DFT results

Ga₂AlN₃ (C2/m, #12) by DFT-r2SCAN => hole eff. mass (directional harmonic avg.) 0.661 m_e
fluorite calcium fluoride, biaxial ε∥ = +0.5%, (001) plane by DFT-PBEsol (remark: doubtful) => hole eff. mass (directional harmonic avg.) 1.954 m_e
cesium hexachloropalladate(IV) (Fm3̄m, #225) by DFT-PBEsol (remark: doubtful) => hole eff. mass (directional harmonic avg.) 1.923 m_e
vacancy-ordered double perovskite cesium tin(IV) chloride by GLLB-SC (remark: doubtful) => hole eff. mass (directional harmonic avg.) 2.335 m_e
Pb₂TiHfO₆ (Amm2, #38), pressurized to 1.5 GPa by DFT-PBE => hole eff. mass (directional harmonic avg.) 0.533 m_e
YAl₃N₄ (Pm3̄m, #221) by DFT-PBEsol => hole eff. mass (directional harmonic avg.) 0.410 m_e
rock-salt calcium telluride, pressurized to 0.5 GPa by r2SCAN+D4 => hole eff. mass (directional harmonic avg.) 0.344 m_e
Al₃GaAs₄ (P4̄3m, #215) by PBEsol+D3(BJ) => hole eff. mass (directional harmonic avg.) 0.173 m_e
HfZrS₄ (P3̄m1, #164), -2.4% [11̄00] uniaxial strain by PBE+D3(BJ) => hole eff. mass (directional harmonic avg.) 0.569 m_e, energy difference ΔE with respect to the unstrained lattice 5.501 meV atom⁻¹, stress along the uniaxial loading direction (positive for tension) -3.322 GPa
high quartz (silicon dioxide) by DFT-PBEsol (remark: doubtful) => hole eff. mass (directional harmonic avg.) 2.970 m_e
MgZn₅O₆ (Cm, #8), biaxial ε∥ = -1.5%, (001) plane by DFT-PBE => hole eff. mass (directional harmonic avg.) 0.597 m_e, energy difference ΔE with respect to the unstrained lattice 3.079 meV atom⁻¹, mean biaxial stress (tension positive) -2.563 GPa
Pb2AsNbO6 (Amm2) by DFT-PBE (remark: doubtful) => hole eff. mass (directional harmonic avg.) 0.510 m_e
Ge₃Si₃N₈ (C2, #5), -1% [100] uniaxial strain by GLLB-SC (remark: doubtful) => hole eff. mass (directional harmonic avg.) 1.439 m_e
Li₂ZrSeO₆ (R3, #146) by DFT-r2SCAN (remark: doubtful) => hole eff. mass (directional harmonic avg.) 2.853 m_e
Ga₂AlSb₃ (P3m1, #156) by PBE+D3(BJ) => hole eff. mass (directional harmonic avg.) 0.066 m_e
Sr2CaHf2O7 (I4mm) by PBE+U => hole eff. mass (directional harmonic avg.) 1.392 m_e